Computed values

According to PBEsol at r²SCAN's lattice, the C-vacancy pair (CAs–VAs) in zinc-blende aluminum arsenide in F-43m, #216 (q = 0, point group Cs) (remark: the defect has a further local mode, which wasn't calculated) has an average C–Al bond length (3 bonds of the defect C, 64-site supercell, single k-point) of 2.005 angstrom.